With r2SCAN molecular dynamics, we obtain for the recoil ejection of Cl from the surface of initially clean asymmetric-dimer Ge(100)-p(2×2) with HCl added to a coverage of 6.3 × 10¹⁴ cm⁻² (kick along the outward normal to the Cl atom, which has 1 Cl-Ge bond to the surface and is outermost, 1.28 nm² cell at 0 K) (remark: not checked against measurements) an estimated outward kinetic energy E_k retained by the chlorine atom after ejection by a recoil of 4.796 eV of 0.04 eV and an estimated outward kinetic energy E_k retained by the chlorine atom after ejection by a recoil of 5.599 eV of 1.16 eV.